Computed values

formula; symmetry; system; theory; remark; result
alpha-quartz silicon(IV) oxide; -; native Si interstitial (Si_{i}), total magnetic moment 0 μB for q = +4 and 1 μB for q = +3, metastable configuration at q = +3; r2SCAN; "one charge is never the lowest (negative U); an unsure charge correction; one vibration describes it poorly; such values missed their lab check"; "Huang–Rhys factor on the q = +4 potential energy surface, starting from the q = +3 structure 81; effective harmonic phonon energy of the q = +4 potential energy curve in the +4/+3 configuration coordinate diagram 38 meV; effective harmonic phonon energy of the q = +3 potential energy curve in the +4/+3 configuration coordinate diagram 22 meV"
monoclinic hafnium(IV) oxide; P21/c; Ag interstitial (Ag_{i}), spin-polarized, total moment 1 μB at charge state +2 and 0 μB at charge state +1; r2SCAN; "one vibration describes it poorly; from an extrapolated curve; such values missed their lab check"; Huang–Rhys factor on the q = +2 potential energy surface, starting from the q = +1 structure 77